Simulation summary

When a self-supporting (101)-cut sheet of tetragonal anatase (I41/amd) TiO$_2$ made up of 6 layers of cations (2×1 cell, bare) is calculated with LDA on r²SCAN+rVV10 geometries (remark: not checked against measurements; these methods wrongly put other TiO2 phases below rutile), the formation energy from the bulk rutile polymorph (P42/mnm) is 124.7 meV per cation and the excess energy of the underlying bulk polymorph over bulk rutile (P42/mnm) is -35.8 meV per cation.